First-principles data

When the (101̄4) surface of MnFe intermetallic in R3̄m is calculated with r2SCAN, the surface energy per unit area is 1.90 J/m2.
When the (011) surface of lithium barium germanide Li₂BaGe in Pmmn is calculated with r2SCAN, the surface energy per unit area is 0.49 J/m2.
When the (111) surface of bismuth uranate in P2₁/c is calculated with r2SCAN (remark: perhaps lowered by a distortion), the surface energy per unit area is 0.67 J/m2.
We ran r2SCAN on the (101̄) surface of AlO(NO₃) in P2₁ (remark: may be polar) and found that its surface energy per unit area is 0.37 J/m2.
When the (010) surface of CoNi4Pt in Cmmm is calculated with r2SCAN, the surface energy per unit area is 2.34 J/m2.
When the (011̄2) surface of Ti₅Si₂C₃ in R3̄m is calculated with r2SCAN, the surface energy per unit area is 2.01 J/m2.
We ran r2SCAN on the (001) surface of cobalt tantalum oxide CoTa₂O₇ in I4̄m2 and found that its surface energy per unit area is 0.69 J/m2.
We ran PBEsol on the (101̄0) surface of scandium cobalt silicide Sc₂Co₃Si in P6₃/mmc (spin-restricted) and found that its surface energy per unit area is 2.37 J/m2.